weberite-type La3TaO7 (Cmcm), n-type carriers
functional: HSE06 with spin–orbit coupling
(S²σ/τ)_max at T = 300 K: 11 ×10¹⁰ W/(m K² s)
(S²σ/τ)_max at T = 600 K: 19 ×10¹⁰ W/(m K² s)
(S²σ/τ)_max at T = 900 K: 26 ×10¹⁰ W/(m K² s)

MgZr4O9 (C2/m), holes in the valence band
functional: r²SCAN with spin–orbit coupling
remark: The holes are so heavy that they may hop rather than move in bands, which the calculation assumes
(S²σ/τ)_max at T = 300 K: 1.4 ×10¹⁰ W/(m K² s)
(S²σ/τ)_max at T = 600 K: 1.6 ×10¹⁰ W/(m K² s)
(S²σ/τ)_max at T = 900 K: 3.8 ×10¹⁰ W/(m K² s)

SnSe2 (tin diselenide) (R-3m), holes in the valence band
functional: HSE06 with spin–orbit coupling
(S²σ/τ)_max at T = 300 K: 67 ×10¹⁰ W/(m K² s)
(S²σ/τ)_max at T = 600 K: 110 ×10¹⁰ W/(m K² s)
(S²σ/τ)_max at T = 900 K: 140 ×10¹⁰ W/(m K² s)

Cd2Sn2Sb3P (C2), holes in the valence band
functional: r²SCAN with spin–orbit coupling
remark: The undoped crystal's own electrons and holes change the coefficient by 10 μV/K or more up to 10¹⁸ per cm³ at 300 K, up to 10¹⁹ at 600 K and up to 10²⁰ at 900 K, and the second set's often at heavier doping and lower temperature too. Those values, of which some even have their sign reversed, hang on the gap, and on giving electrons and holes the same relaxation time. r2SCAN usually makes a gap too narrow. HSE06 gives these bands a gap of 0.26 eV
(S²σ/τ)_max at T = 300 K: 4.6 ×10¹⁰ W/(m K² s)
(S²σ/τ)_max at T = 600 K: 18 ×10¹⁰ W/(m K² s)
(S²σ/τ)_max at T = 900 K: 35 ×10¹⁰ W/(m K² s)